| formula | space group | case | functional | remark | result | measured |
|---|---|---|---|---|---|---|
| hexagonal CoAl | P-6m2 | (11-20) facet, 6.8 Å thick film | MEAM (force field) | - | surface energy per unit area 1.97 J m-2 | - |
| monoclinic In3Ga3Sb2As4 | Cm | (0 1 0) facet, 12.8 Å thick film | GGA-PBEsol | - | E_vac − E_CBM 4.09 eV | - |
| Y2ScAlO6 | P-6m2 | - | MACE-MPA-0 (machine-learned potential) | - | bulk elastic modulus 150 GPa | - |
| ReSSe | P-6m2 | - | PBE+D3(BJ) | - | a 3.161 angstrom; lattice parameter c 12.38 angstrom; volumetric mass density 9.219 g/cm³; ⟨dNN⟩ 2.468 angstrom; average distance from Re to its 6 nearest neighbors 2.468 angstrom | - |
| monoclinic IrPd3 | P21/m | (0 1 0) facet, 7.7 Å thick film | PW91 | - | E_vac − EF 5.22 eV | - |
| trigonal LiBaGaF6 | P312 | neutral hydrogen interstitial (H(i)), cell size N_atoms = 27 | RPBE | - | total spin moment ms of the cell 1 μ_B; max. atomic spin moment ms 0.868 μ_B | - |
| monoclinic Sn4S4SeTe3 | Cm | neutral selenium antisite on the tin site (Se(Sn)) (next to 4 S, 1 Se and 1 Te), supercell size: 24 atoms, reference: pure elements | MACE-MPA-0 (machine-learned potential) | - | formation enthalpy 1.91 eV | - |
| tetragonal C | I41/amd | neutral oxygen interstitial (O(i)), referenced to the elemental phases, 32 atoms per supercell, biaxial ε∥ = -1% in (001) | GGA-PBE | doubtful: it includes the strain energy of another functional's geometry | formation enthalpy 9.14 eV | - |
| tetragonal V2RuFe | P4/mmm | - | GGA-PBEsol | - | magnetization M 0.30 μ_B/atom | - |
| cubic ReSTe | F-43m | (0 0 1) facet, 10.2 Å thick film | LDA | doubtful: it includes the strain energy of another functional's geometry | surface energy per unit area 0.83 J m-2 | - |
| HfSnS4 | P-3m1 | neutral Sn-on-Hf antisite, 24-atom cell, from the pure elements | PBE+D3(BJ) | - | formation enthalpy 4.06 eV | - |
| ZnHgSTe | R3m | (11-20) surface, 8.6 Å film | GGA-PBE | - | ionization potential (IP) 5.47 eV | - |
| rhombohedral ordered AlP0.5Sb0.5 | R3m | (11-20) facet, 6.2 Å thick film | GGA-PBEsol | - | E_vac − EF 5.13 eV | - |
| cubic Cu3AgI4 | P-43m | substitutional cadmium on the silver site (Cd(Ag)), 1/4 substitution | GGA-PBEsol | - | energy of substitution 0.96 eV | - |
| orthorhombic Ge2NBr | Pmn21 | - | HSE06@PBE | - | calculated VBM–CBM gap 1.28 eV | - |
| orthorhombic Cd2ZnSeTe2 | Imm2 | - | Stillinger-Weber (force field) | without LO-TO splitting | highest Γ-point phonon frequency 290 cm⁻¹ | - |
| Ga3AlAs4 | P3m1 | (11-20) surface, 8.1 Å film | PBE0@PBE | - | calculated VBM–CBM gap 2.68 eV | Ga0.75Al0.25As (alloy, F-43m): band gap 1.81 eV (film, 300 K, direct, reflectivity) |
| trigonal TaNbN | P31m | substitutional fluorine on the nitrogen site (F(N)) (site 2 of 2), 1/9 substitution | TPSS | doubtful: it includes the strain energy of another functional's geometry | energy of substitution 2.75 eV | - |
| tetragonal SrAgSeF | P4/nmm | - | GGA-PBE | - | G_Hill 24.95 GPa; VRH Young's modulus 64.60 GPa; C11 97.58 GPa; C12 31.18 GPa | - |
| GaAlN2 | Pmn21 | (100) surface, 7.9 Å film | GGA-PBEsol | - | surface energy per unit area 2.15 J m-2 | - |
| Cd2Zn5O7 | R3m | - | GGA-PBE | - | formation enthalpy -1.26 eV per atom | - |
| Al2AsSb | R3m | (11-20) surface, 10.6 Å film | GGA-PBEsol | - | ionization potential (IP) 4.89 eV | - |
| tetragonal ordered InAs0.8Sb0.2 | I-4m2 | (1 0 0) facet, 8.8 Å thick film | GGA-PBEsol | - | ⟨dNN⟩ 2.643 angstrom; separation of the film's two opposite outermost atomic planes 7.310 angstrom; min. internuclear distance 2.607 angstrom | - |
| monoclinic SnGeCSi2 | Cm | - | MACE-MPA-0 (machine-learned potential) | doubtful: the cell and its end members may not have kept one structure | enthalpy of mixing ΔH_mix from the Cm end members SnGe2Si2 and SnC2Si2 50.76 meV/atom | - |
| hexagonal Nb3CN2 | P-6m2 | neutral native nitrogen interstitial (N(i)), cell size N_atoms = 24 | GGA-PBE | - | D(E) averaged from about 0.4 eV below to about 0.4 eV above EF 0.240 states/eV per atom | - |
| HfZrTi2Si8 | Cm | Ta substituting for Ti, 1 in 4 | PET-OMat-S (machine-learned potential) | - | energy of substitution 0.66 eV | - |
| NiTe | - | (10-10) thin film, ≈14 Å thick, Te → Se substitution at the outermost Te sites | PBE+D2 | - | D(E) averaged from about 0.2 eV below to about 0.2 eV above EF 0.632 states/eV per atom | - |
| hexagonal CdZn2O3 | P63mc | substitutional arsenic on the oxygen site (As(O)) (next to 3 Cd and 1 Zn), 1/18 substitution | r²SCAN | doubtful: the moment doesn't fit the electron count, so bands are partly filled on this k-mesh | calculated occupied-unoccupied gap 0.000 eV | - |
| cubic Mg | Fm-3m | neutral nitrogen interstitial (N(i)), supercell size: 27 atoms, reference: pure elements | GGA-PBEsol | - | formation enthalpy -1.32 eV | - |
| Cd3SSe2 | Imm2 | (010) surface, 12.7 Å film | CHGNet 0.3.0 (machine-learned potential) | - | surface energy per unit area 0.15 J m-2 | - |
| monoclinic MgBe3O4 | Cm | (0 1 0) facet, 5.7 Å thick film | PBEsol+D3(BJ) | - | E_vac − E_CBM 1.75 eV | - |
| monoclinic CoNiSi4 | C2/m | - | LDA | - | volume 12.5 A^3/atom | - |